Simulation summary

A Cl atom (bonded to 3 Co of the surface; one of 2 alike) of the adsorbed product of the step SiH2Cl* → SiH2* + Cl* (earlier: SiH2Cl2 dissociates at its bond to Cl) on adsorbate-free Co (0001) facet (coverage 1.19 per nm²) was studied in PBEsol ΔSCF on r2SCAN+rVV10 geometries (remark: not checked against measurements; the product may have lower forms), where its Cl 2p3/2 binding energy shift relative to Cl bonded to Si in gas-phase SiH$_{2}$Cl$_{2}$ (work function of the adsorbate-free surface added) equals -2.68 eV.
Within PBEsol ΔSCF on r2SCAN+rVV10 geometries, a Cl atom (bonded to Si and Co of the surface) of reacted TaCl5 (split into Cl3Ta (on Co and Si), Cl (on Si) and Cl (on Co and Si)) on bare CoSi2(111), ending in a Si-Co-Si trilayer (coverage 0.91 per nm²) (remark: not checked against measurements; other products may be lower) is found to have a ΔE$_{B}$(Cl 2p3/2) + Φ(adsorbate-free surface), relative to the average over 5 Cl bonded to Ta in gaseous TaCl$_{5}$ of -1.96 eV.
Within PBEsol ΔSCF on r2SCAN+rVV10 geometries, a Cl atom (in Cl3Ge; bonded to Ge) of reacted GeCl4 (split into Cl3Ge (on Hf and O) and Cl (on Hf)) on hydroxyl-covered monoclinic HfO$_{2}$($\bar{1}$11) with OH densities of 2.3 nm⁻² (terminal) and 2.3 nm⁻² (bridging) (coverage 0.76 per nm²) (remark: not checked against measurements; other products may be lower) is found to have a Cl 2p3/2 binding energy shift relative to Cl bonded to Ge in gas-phase GeCl$_{4}$ of -2.84 eV.
Within r2SCAN ΔSCF on r2SCAN+rVV10 geometries, a Cl atom (in Cl3Si; bonded to Si, and to Zr of the surface; Cl-Si 2.13 Å, Cl-surface Zr 3.11 Å) of the adsorbed product of the step SiCl3* → SiCl2* + Cl* (earlier: Si2Cl6 dissociates at its bond to SiCl3; SiCl3 = trichlorosilyl) on ZrO$_{2}$($\bar{1}$11) (monoclinic, clean surface) (coverage 0.75 per nm²) (remark: not checked against measurements; the product may have lower forms) is found to have a Cl 2p3/2 binding energy shift relative to Cl bonded to Si in gas-phase Si$_{2}$Cl$_{6}$ of -2.69 eV, an initial-state contribution to the Cl 2p3/2 core-level shift relative to Cl bonded to Si in gas-phase Si$_{2}$Cl$_{6}$ of -1.30 eV and a final-state contribution to the Cl 2p3/2 core-level shift relative to Cl bonded to Si in gas-phase Si$_{2}$Cl$_{6}$ of -1.39 eV.
Within r2SCAN ΔSCF on r2SCAN+rVV10 geometries, a Cl atom (bonded to Al of the surface) of reacted SiH2Cl2 (split into ClH2Si (on Al and F) and Cl (on Al)) on F/AlN(0001) at θ = 0.75 F per surface Al (coverage 1.00 per nm²) (remark: not checked against measurements; the slab has an unscreened polarization field; other products may be lower) is found to have a Cl 2p3/2 binding energy shift relative to Cl bonded to Si in gas-phase SiH$_{2}$Cl$_{2}$ of -2.15 eV, an initial-state contribution to the Cl 2p3/2 core-level shift relative to Cl bonded to Si in gas-phase SiH$_{2}$Cl$_{2}$ of -0.75 eV and a final-state contribution to the Cl 2p3/2 core-level shift relative to Cl bonded to Si in gas-phase SiH$_{2}$Cl$_{2}$ of -1.40 eV.
Within HSE06 ΔSCF on r2SCAN+rVV10 geometries, a Cl atom (in Cl3HW; bonded to W; Cl-W 2.32 Å; one of 2 alike) of the adsorbed product of the step O-WCl4* + AlHMe2 → O-WHCl3* + AlMe2Cl (earlier: WCl5 binds at O-H and loses Cl as HCl) on α-cristobalite SiO2(101) with 4.9 single silanols per nm² (coverage 0.61 per nm²) (remark: not checked against measurements; the product may have lower forms) is found to have a Cl 2p3/2 binding energy shift relative to Cl bonded to H in gas-phase HCl of -3.22 eV.
A Cl atom (in Cl2HSi; bonded to Si, and to Ga of the surface) of reacted SiHCl3 (split into Cl2HSi (on Ga and N) and Cl (on Ga)) on clean (10$\bar{1}$0) surface of GaN (coverage 1.01 per nm²) was studied in r2SCAN ΔSCF on r2SCAN+rVV10 geometries (remark: not checked against measurements; other products may be lower), where its Cl 2p3/2 binding energy shift relative to Cl bonded to Si in gas-phase SiHCl$_{3}$ equals -1.30 eV, its initial-state contribution to the Cl 2p3/2 core-level shift relative to Cl bonded to Si in gas-phase SiHCl$_{3}$ equals 0.53 eV and its final-state contribution to the Cl 2p3/2 core-level shift relative to Cl bonded to Si in gas-phase SiHCl$_{3}$ equals -1.83 eV.
Within PBEsol ΔSCF on r2SCAN+rVV10 geometries, a Cl atom (in Cl2OV; bonded to V; accepting an H bond from O; Cl-V 2.24 Å) of the adsorbed product of the step O-H* + VOCl3 → O-VOCl2* + HCl on hydroxylated α-Al$_{2}$O$_{3}$(0001) surface with 15.3 bridging OH groups per nm² (coverage 0.73 per nm²) (remark: not checked against measurements; the product may have lower forms) is found to have a Cl 2p3/2 binding energy shift relative to Cl bonded to V in gas-phase VOCl$_{3}$ of -3.62 eV.